First-principles data

## O vacancy with one extra H atom near the interface between (001)-oriented bixbyite In2O3 and an amorphous Al2O3 overlayer, distance from interface 1 into the amorphous Al2O3: 5.2 Å
HISS results
remark: one site in one model; a metastable level in HSE06; the passivant doesn't stay bonded at the defect; includes a wider rearrangement of the stack; the same calculation in HSE06 missed its lab check
+2/+1 ionization level above the VBM of bixbyite In2O3: 1.67 eV